Pt (Fm-3m) by DFT-LDA => density of states within about 0.2 eV of the Fermi level 1.750 states/eV per atom, mean Fermi velocity 4.418 10⁵ m/s, shear modulus (Hill average) 73.05 GPa, Young's modulus (Hill average) 202.8 GPa, elastic constant C11 373.1 GPa, elastic constant C12 265.5 GPa [measured: shear modulus = 62.2 GPa, Young's modulus = 171 GPa (298 K, commercially pure), C11 = 346.7 GPa (fcc, 298 K), C12 = 251 GPa (cubic, single crystal, 298 K)]
BaMg5Ni2 (Immm), on the lattice of BaMg5Au2 by DFT (r2SCAN) => density of states within about 0.2 eV of the Fermi level 0.652 states/eV per atom
Rh3Li2 (R-3m), on the lattice of Rh3Ni2 by optB86b-vdW => density of states within about 0.2 eV of the Fermi level 0.786 states/eV per atom
Ba2AgAl (R3m) by DFT (PBEsol) => density of states within about 0.2 eV of the Fermi level 0.791 states/eV per atom, mean Fermi velocity 2.671 10⁵ m/s
ScRhSnAl4 (P4/mmm), under biaxial strain of -0.5% in the (100) plane by DFT (PBEsol) => density of states within about 0.2 eV of the Fermi level 0.338 states/eV per atom, energy relative to the unstrained cell 0.625 meV/atom, mean in-plane stress, positive in tension -1.147 GPa
Pd2AgAuZn (Cmcm) by WC => density of states within about 0.2 eV of the Fermi level 0.286 states/eV per atom
MoAl3 (P63/mmc) by DFT (r2SCAN) => density of states within about 0.2 eV of the Fermi level 0.675 states/eV per atom
HfTi4N5 (Immm), uniaxial [010] strain of +0.5% by DFT (PBEsol) => density of states within about 0.2 eV of the Fermi level 0.396 states/eV per atom, energy relative to the unstrained cell 0.465 meV/atom, uniaxial stress, positive in tension 2.923 GPa
Ca2Pd2Zn (Immm) by DFT (PBEsol) => density of states within about 0.2 eV of the Fermi level 0.410 states/eV per atom, shear modulus (Hill average) 29.97 GPa, Young's modulus (Hill average) 78.79 GPa, Poisson's ratio (Hill average) 0.314, longitudinal speed of sound in a polycrystal 4.387 km/s, transverse speed of sound in a polycrystal 2.283 km/s
TiSnPtTe6 (Cm), under biaxial strain of -1.2% in the (010) plane by rev-vdW-DF2 => density of states within about 0.2 eV of the Fermi level 0.389 states/eV per atom, energy relative to the unstrained cell 1.201 meV/atom, mean in-plane stress, positive in tension -0.691 GPa
KHgBr3 (Pm-3m) by LDA (VWN) => density of states within about 0.2 eV of the Fermi level 0.185 states/eV per atom
ScCuAlSn (Pmmm) by hybrid DFT (HSE06) => density of states within about 0.2 eV of the Fermi level 0.249 states/eV per atom, mean Fermi velocity 9.103 10⁵ m/s, shear modulus (Hill average) 56.54 GPa, Young's modulus (Hill average) 139.5 GPa, Poisson's ratio (Hill average) 0.234, longitudinal speed of sound in a polycrystal 5.269 km/s
Hf2GaAl3 (R-3m) by DFT (PBEsol) (remark: doubtful) => density of states within about 0.2 eV of the Fermi level 0.317 states/eV per atom
K2Cd (P6/mmm) by DFT (PBEsol) => density of states within about 0.2 eV of the Fermi level 0.774 states/eV per atom, mean Fermi velocity 5.516 10⁵ m/s, shear modulus (Hill average) 1.55 GPa, Young's modulus (Hill average) 4.36 GPa, elastic constant C11 10.67 GPa, elastic constant C12 9.40 GPa
CoPtSn8 (C222) by DFT (PBEsol) => density of states within about 0.2 eV of the Fermi level 0.435 states/eV per atom
CrB-type VB, uniaxial [100] strain of -1.5% by LAK => density of states within about 0.2 eV of the Fermi level 0.282 states/eV per atom, mean Fermi velocity 4.268 10⁵ m/s
TaRhCu4 (F-43m) by DFT (PBEsol) => density of states within about 0.2 eV of the Fermi level 0.325 states/eV per atom, shear modulus (Hill average) 92.39 GPa, Young's modulus (Hill average) 243.2 GPa, elastic constant C11 360.9 GPa, elastic constant C12 150.5 GPa, elastic constant C44 84.71 GPa
YLaAl4 (F-43m) by hybrid DFT (HSE06) => density of states within about 0.2 eV of the Fermi level 0.427 states/eV per atom
Sc2GeAt2 (R-3m), -3% equibiaxial strain in (0001), other strain components zero by rev-vdW-DF2 => density of states within about 0.2 eV of the Fermi level 0.227 states/eV per atom, energy relative to the unstrained cell 17.69 meV/atom, mean in-plane stress, positive in tension -3.256 GPa
BaYCu2Pb2 (P-3m1) by DFT (PBEsol) => density of states within about 0.2 eV of the Fermi level 0.466 states/eV per atom
AgCu4NiSn2 (Pm) by SCAN => density of states within about 0.2 eV of the Fermi level 0.371 states/eV per atom
WMoSi3C5 (R3m) by hybrid DFT (HSE06) => density of states within about 0.2 eV of the Fermi level 0.233 states/eV per atom
MoNi5Al4 (P4/mmm), +1.5% equibiaxial strain in (001), other strain components zero by hybrid DFT (HSE06) => density of states within about 0.2 eV of the Fermi level 0.376 states/eV per atom
Ba2TaO4 (I4/mmm), uniaxial [001] strain of -0.8% by DFT (r2SCAN) => density of states within about 0.2 eV of the Fermi level 0.293 states/eV per atom, energy relative to the unstrained cell 0.581 meV/atom, uniaxial stress, positive in tension -1.536 GPa
Ag7Al (Fm-3m) by hybrid DFT (HSE06) => density of states within about 0.2 eV of the Fermi level 0.141 states/eV per atom
LuIrAl (P-62m) by N12 => density of states within about 0.2 eV of the Fermi level 0.600 states/eV per atom
ZnPb4SeTe4 (Imm2), with the lattice vectors of ZnHg4SeTe4 by MS1 => density of states within about 0.2 eV of the Fermi level 0.157 states/eV per atom
AgCu2Sb4 (R-3m) by r2SCAN+SOC (remark: doubtful) => density of states within about 0.2 eV of the Fermi level 0.478 states/eV per atom
Zr4RuNi (P4/mmm) by DFT (PBEsol) => density of states within about 0.2 eV of the Fermi level 0.925 states/eV per atom
CaCu6Si2 (P4/mmm) by LAK => density of states within about 0.2 eV of the Fermi level 0.265 states/eV per atom
MnFe3P4 (Pmm2) by DFT-LDA => density of states within about 0.2 eV of the Fermi level 0.776 states/eV per atom
Ti3AuIn2 (P4/mmm) by DFT (PBEsol) => density of states within about 0.2 eV of the Fermi level 0.910 states/eV per atom